First-principles data

Formula; Space group; System; Functional; Remark; Binding energy of the lowest-energy configuration found (positive = attractive) [eV]
cobalt; Fm-3m; Mn_Co-N_i pair, 108-site supercell; PBEsol on rescaled r2SCAN geometries; "not checked against measurements; the functionals find different magnetic states"; 0.294